Crystal, Space group, Case, Theory, Remark, Result
"calcium-doped ZrO₂ in the polar Pca2_1 phase, Ca on 6.25% of cation sites with compensating V_O on 3.12% of O sites", -, "epitaxial constraint: polar phase (001), biaxial strain 0%, orientation of lowest energy for this phase, 1 SQS, Zr₃₀Ca₂O₆₂", PBEsol, not checked against measurements; the best-oriented polar phase is strongly distorted, short lattice constant of the pseudocubic cell 5.079 Å; intermediate pseudocubic lattice parameter 5.123 Å; pseudocubic long-axis length 5.206 Å
InAl3As4, P-43m, "W on In's site, an ordered alloy", r2SCAN with HSE06 band edges, -, no-phonon line energy for hole trapping by the defect in charge state 0 1.38 eV; Franck–Condon shift for hole capture at charge 0 0.18 eV; mean phonon energy of the q → q + 1 hole-capture transition with q = 0 29 meV; lower limit of the Huang-Rhys parameter for hole capture at q = 0 6.2; classical barrier height E_b for nonradiative h⁺ capture at q = 0 2.02 eV; photoluminescence linewidth at 300 K for recombination of a valence-band hole with the defect in charge state 0 0.24 eV
Sn-segregated Cu(001)/TiN(001) coincidence interface, -, "1 solute per 0.83 nm², 13:9 surface unit cell match, twist angle 33.7°, TiN strain 1.5% and 1.5%", r²SCAN, "this method missed its lab check; an idealized interface, with no sites tried inside the TiN", "Rice-Wang strengthening energy per solute atom (positive = strengthening, negative = embrittling), solute remaining on the TiN surface 0.80 eV; areal change in work of separation caused by the solute (negative if embrittling), solute on the TiN fracture surface 0.15 J m⁻²"
"aqueous conversion of [Ca(NO3)(OH)(H2O)5] (distorted pentagonal bipyramidal, singlet, ligand bound by 1 O) to [Ca(NO3)(OH)(H2O)6] (dodecahedral, singlet, ligand bound by 1 O)", -, "balanced by liquid water; ligand, in any protonation state: nitrate", LC-ωPBE-D3(BJ)/SMD//B3LYP-D4 with no outer waters, not checked against measurements, ΔG° at 25 °C 23.1 kJ/mol
bare rutile SnO₂(110), -, "ordered monolayer of the sulfonic acid C6H6O3S (R-SO3H → RSO3* + H*, R = phenyl, H* on a surface anion), grafting density 2.33 molecules/nm², 1 per simulation cell", r2SCAN+rVV10 on rev-vdW-DF2 geometries, this kind of calculation missed its lab check; sensitive to the slab's thickness; such changes were mostly too negative, coating-induced work function change Δφ from the vacuum level shift under flat-band conditions -1.46 eV
alpha-Al₂O₃, -, "Cl_O-Cl_O associate, charge +1, spin 1/2, about C1 symmetry, nucleus: Al with 3 O at 1.78 to 1.80 Å, part of the defect and with the most spin", HSE06, this charge is never the stable one, aluminum-27 nuclear quadrupole coupling eQV_zz/h 5.08 MHz; electric field gradient asymmetry parameter 0.20; spin density integrated over the atom's Voronoi cell 0.383 electrons; N_s↑ − N_s↓ in the atom's PAW sphere 0.116 electrons; site-projected net spin of p character (PAW sphere) 0.094 electrons; d-projected spin magnetization within the atom's PAW sphere 0.024 electrons
surface reaction NH₂* + O* ⟶ NH* + OH* on the Rh(100) slab, -, -, r2SCAN+rVV10//rev-vdW-DF2, not checked against measurements, "surface reaction energy ΔE, each adsorbate in its own cell -0.23 eV"
Mg adatom at a close-packed V(110) step, -, -, transition-state theory on RPBE with PBEsol's prefactor, "the same calculation in r2SCAN+rVV10 missed its lab check on barriers; the prefactor is assumed, and may be tenfold off", rate constant k(25 °C) per path for descent of the step by the exchange mechanism 0.11 s⁻¹; rate constant k(100 °C) per path for descent of the step by the exchange mechanism 47 s⁻¹; rate constant k(250 °C) per path for descent of the step by the exchange mechanism 49000 s⁻¹; rate constant k(400 °C) per path for descent of the step by the exchange mechanism 2.3e+06 s⁻¹
amorphous In-Ga-Zn oxide (In:Ga:Zn = 1:3:6), -, "O atom (bonded to 1 In, 1 Ga and 2 Zn; 2.90 Å from the defect) at an O vacancy holding two H (charge 0; as two H on metals; the missing O was bonded to 1 Ga and 3 Zn; nearest metals Ga at 1.6 Å, Zn at 2.1 Å, Zn at 2.2 Å, Zn at 2.7 Å and Zn at 3.4 Å)", LAK on r2SCAN geometries, such values missed their lab check; a learned potential made the glass, ¹⁷O C_Q -2.87 MHz
a-In-Ga-O (cation ratio In:Ga = 1:5), -, "Ga atom (bonded to 5 O; 3.72 Å from the defect) at interstitial H (charge -1; as a hydroxyl; nearest metals Ga at 2.2 Å, Ga at 2.4 Å, In at 2.7 Å, In at 3.0 Å and Ga at 3.2 Å)", r²SCAN, "such values missed their lab check; a learned potential made the glass; metals trap two of the electrons, and in HSE06 such forms are almost never as stable as charge +1; includes a lasting rearrangement of the glass", quadrupole interaction constant C_Q of the ⁷¹Ga nucleus 9.8 MHz; quadrupolar asymmetry parameter η_Q 0.89
Ti2CN, I41/amd, "O migration by the interstitial mechanism, at rest O takes a site of N and pushes that atom out, in the fastest direction, along [001]", r2SCAN+rVV10 + harmonic transition-state theory on rescaled r2SCAN geometries and vibrations, "not checked against measurements; the lowest interstitial has a host atom off its site, which may take a high barrier to reach; in the undisturbed crystal it would dissolve less, bind to vacancies much more strongly and perhaps move faster; most of the impurity would be trapped at vacancies, so a measured diffusivity would be lower; reaching this path from the most stable site may cost more", log10 of the diffusion coefficient in m²/s at 100 °C -31.4; log10 of the diffusion coefficient in m²/s at 400 °C -20.7; log10 of the diffusion coefficient in m²/s at 800 °C -15.8; apparent activation energy of the diffusion coefficient at 400 °C 1.77 eV; log10 of the diffusion pre-exponential factor D_0 (m²/s) at 400 °C -7.4
amorphous InGaZnO4 (cooled at 270 K/ps), -, "Zn atom (bonded to 3 O and 1 H; to 4 O without the defect; 1.73 Å from the defect) at an O vacancy holding one H (charge -1; as H on metal; the missing O was bonded to 1 In, 1 Ga and 2 Zn; nearest metals Ga at 1.7 Å, Zn at 1.9 Å, In at 2.1 Å, Zn at 2.2 Å and Zn at 3.4 Å)", r²SCAN, "such values missed their lab check; a learned potential made the glass; metals trap two of the electrons, and in HSE06 such forms are almost never as stable as charge +1", nuclear quadrupole coupling constant C_Q of ⁶⁷Zn 31.2 MHz; quadrupolar asymmetry parameter η_Q 0.54